{"formula": "Na2AgTiCl6", "sg": "P-31c", "xc": "r2SCAN", "ΔHf [eV/atom]": -1.73}
{"formula": "ReTe2", "sg": "P-1", "experimental value": "ReTe2 (orthorhombic, Pbca): density 9.712 g/cm³ (calculated from lattice constants)", "xc": "r2SCAN+rVV10", "crystal density [g cm⁻³]": 9.44, "energy relative to the most stable decomposition products [meV/atom]": 61, "cohesive energy [eV/atom]": 4.35}